Simulation summary

MnIrGa (I4mm) by PBEsol (remark: not the ground state) → compression modulus 232 GPa
CsCu2F3 (Immm) by HSE06 → compression modulus 28 GPa
Co2NiSn2 (R3m) by PET-OMat-S (machine-learned potential) → compression modulus 126 GPa
Hg5S4Se (R3m) by PBEsol → compression modulus 58 GPa
InNbCu4 (F-43m) by PET-OMat-S (machine-learned potential) → compression modulus 129 GPa
WVPd4 (P4/mmm) by PET-OMAD-S (machine-learned potential) → compression modulus 210 GPa
IrNiGe4 (P4/mmm) by PBEsol → compression modulus 140 GPa
TaNbAs2 (Imm2) by PET-OMAD-S (machine-learned potential) → compression modulus 166 GPa
Ta2CrRu (Fm-3m) by r2SCAN → compression modulus 260 GPa
Sr4ZnCdBi4 (Cm) by PBEsol → compression modulus 30 GPa
Al5P2As3 (I-4m2) by PBEsol → compression modulus 78 GPa
LaTi2PdRh (I4mm) by MACE-MPA-0 (machine-learned potential) → compression modulus 104 GPa